Computed values

Hf<sub>2</sub>CN<sub>4</sub> (space group P-3m1, no. 164)
functional: M11-L
effective mass of electrons: 0.89 m₀

NbAlMg<sub>4</sub>O<sub>8</sub> (space group F-43m, no. 216)
functional: TASK
remark: doubtful
effective mass of electrons: 3.05 m₀

Sn<sub>2</sub>LiNaCl<sub>6</sub> (space group R3, no. 146)
functional: HSE06
effective mass of electrons: 1.06 m₀

LuYGe<sub>2</sub>O<sub>7</sub> (space group C2, no. 5)
functional: LDA
effective mass of electrons: 0.41 m₀

AlCdAsO (space group Pca2<sub>1</sub>, no. 29)
functional: PBEsol
effective mass of electrons: 0.10 m₀

YInSc<sub>2</sub>N<sub>4</sub> (space group P2/m, no. 10)
functional: r²SCAN
effective mass of electrons: 0.33 m₀

AlB<sub>2</sub>PAs<sub>2</sub> (space group Imm2, no. 44)
functional: PBEsol
effective mass of electrons: 0.34 m₀

YNaSeTe (space group R3m, no. 160)
functional: PBEsol
effective mass of electrons: 0.46 m₀

OsAsSb (space group Pmn21)
functional: PBEsol
effective mass of electrons: 0.71 m₀

PbMgSnS3 (space group Imm2)
functional: HSE06
effective mass of electrons: 0.26 m₀

TiCu<sub>2</sub>Se<sub>3</sub> (space group C2/m, no. 12)
functional: r²SCAN
remark: doubtful
effective mass of electrons: 1.39 m₀

TaAlPb<sub>2</sub>O<sub>6</sub> (space group Pmm2, no. 25)
functional: TASK
remark: doubtful
effective mass of electrons: 0.47 m₀

PbAgTeF (space group P4/nmm, no. 129)
functional: r²SCAN
remark: doubtful
effective mass of electrons: 0.29 m₀

CdNa<sub>2</sub>SiSe<sub>4</sub> (space group I-42m, no. 121)
functional: PBEsol
effective mass of electrons: 0.19 m₀

PbRuTaLi (space group F-43m, no. 216)
functional: r²SCAN
effective mass of electrons: 0.50 m₀

PtSrSeO<sub>6</sub> (space group P312, no. 149)
functional: r²SCAN
effective mass of electrons: 1.61 m₀

Ba4AsBr4Cl (space group Immm)
functional: r²SCAN
effective mass of electrons: 0.51 m₀

CdLiCsO<sub>2</sub> (space group C2/m, no. 12)
functional: PBEsol
effective mass of electrons: 0.33 m₀

rhombohedral Na2CaPbCl6 (space group R3)
functional: vdW-DF3-opt1
effective mass of electrons: 1.36 m₀

Li4Mg3ZnAs4 (space group P-43m)
functional: PBEsol+D3(BJ)
effective mass of electrons: 0.36 m₀

GaCuSeS (space group Cc, no. 9)
functional: LDA
effective mass of electrons: 0.08 m₀

Al5P2Sb2As (space group P1)
functional: PBEsol
remark: doubtful
effective mass of electrons: 0.32 m₀

Ga<sub>5</sub>Al<sub>3</sub>Sr<sub>2</sub>S<sub>14</sub> (space group P1, no. 1)
functional: optPBE-vdW
effective mass of electrons: 0.37 m₀

Rb2LiLuF6 (space group Fm-3m)
functional: r²SCAN
effective mass of electrons: 0.50 m₀